Calculations on a Ga atom (bonded to 4 O; 3.62 Å from the defect) at an O vacancy (charge +2; the missing O was bonded to 2 In and 2 Zn; nearest metals Zn at 1.9 Å, Zn at 2.3 Å, In at 2.3 Å, In at 3.0 Å and Zn at 3.3 Å) in reduced-density amorphous InGaZnO4 (ρ = 4.75 g cm⁻³) with r2SCAN (remark: not checked against measurements; a learned potential made the glass; the structure isn't a minimum in HSE06; includes a lasting rearrangement of the glass; without the cell's charged background, about 0.2 eV higher per unit of positive charge; with the core hole its sign may differ) yield an initial-state Ga 1s core-level binding energy shift relative to the Ga average in the defect-free film of 0.10 eV and a change in the atom's initial-state Ga 1s binding energy on introducing the defect of 0.06 eV.